DFT results

We ran r²SCAN on Co2WSi2 (space group I4/mmm) and found that its formation enthalpy is -0.1 eV per atom.

When a (11-20)-oriented hexagonal Hf4C2SbAs surface (space group P-6m2) (6.7 Å film) is calculated with HSE, the computed E_g is 0.0 eV.

We ran r2SCAN+rVV10 on an ultrathin sheet of monoclinic SnGeO3 (space group P2_1/c) (2 layers) and found that its ionization potential is 6.1 eV.

When cadmium at the copper position in cubic CuSnSb (space group F-43m) (1 in 8) is calculated with r²SCAN (remark: doubtful), the energy of substitution is 0.5 eV.

We ran HSE on tetragonal Ni6Zn2N (space group P4/mmm) and found that its density of states within about 0.4 eV of the Fermi energy is 0.399 states/eV per atom.

When a neutral zinc-on-palladium antisite defect (site 2 of 7) in orthorhombic Pd14ZnAs (space group Amm2) (32-atom cell, from the pure elements) is calculated with HSE (remark: doubtful: it includes the strain energy of another functional's geometry), the formation energy E_f is -1.7 eV.

When a neutral boron interstitial defect in tetragonal Ag3GaTe4 (space group I-42m) (32-atom cell) is calculated with SOGGA, the density of states within about 0.4 eV of the Fermi energy is 0.479 states/eV per atom.

When a (11-20)-oriented hexagonal KPbP surface (space group P6_3mc) (8.3 Å film) is calculated with HSE, the mean nearest-neighbour (NN) spacing is 2.807 angstrom, the slab thickness d between the centres of the outermost atoms is 6.919 angstrom and the shortest interatomic contact is 2.594 angstrom.

We ran TM on a (0001)-oriented rhombohedral MgMn2F6 surface (space group R-3) (20.3 Å film) (remark: doubtful: the cell's symmetry or starting geometry may have kept it from a lower structure) and found that its ionization potential is 6.3 eV.

We ran r²SCAN on a (001)-oriented slab of YCoAl2 (about 14 Å thick, with Ge for the outermost Al) and found that its density of states within about 0.2 eV of the Fermi energy is 0.652 states/eV per atom.

When phosphorus at the magnesium position in calcium titanate-type magnesium aluminate (10% P) is calculated with LDA, the net μ_spin per cell is 1 μ_B and the highest spin moment of any atom is 0.401 μ_B.

We ran GGA-PBEsol on aluminum at the magnesium position in tetragonal Mg2In9Sn (space group P4/mmm) (1 in 4) and found that its unit-cell parameter a is 4.645 angstrom, its lattice constant c is 13.65 angstrom, its mean dopant-site bond length (CN = 12) is 3.227 angstrom and its change in cell volume per atom is -0.211 %.